O-covered Ir(111) (0.25 ML, fcc sites, 2×2), surface Ir atom (bonded to H and 9 Ir; 1.2 Å below the adsorbate-free surface's top heavy atom) beside the adsorbed product of the step Pt(MeCp)Me3 → C9H15Pt* + H* (Pt(MeCp)Me3 dissociates at a C-H bond of the ring's methyl), at a coverage of 0.98/nm² / r2SCAN on r2SCAN+rVV10 geometries (remark: the product may have lower forms) / Bader charge of Ir (ground state): -0.02 e / Bader charge of Ir (with the core hole, counting its charge): -0.21 e
Zr-site Ir in amorphous Zr41Si11N48, mean across local environments, one per site / r²SCAN (remark: a learned potential made the glass) / Bader charge of Ir: 0.12 e / Bader volume of Ir: 20.1 Å³ / magnetic moment of Ir: 0.0 μB / distance from Ir to its nearest atom: 2.08 Å